Computed values

Within DFT (r2SCAN), orthorhombic La4P3O4 (Amm2) is found to have a rigidity modulus of 37.7 GPa, an elastic modulus of 96.4 GPa, a Poisson's coefficient ν of 0.28, a density of 5.22 g/cm3, a bulk modulus −V(∂P/∂V) of 71.3 GPa and an A^U of 0.63.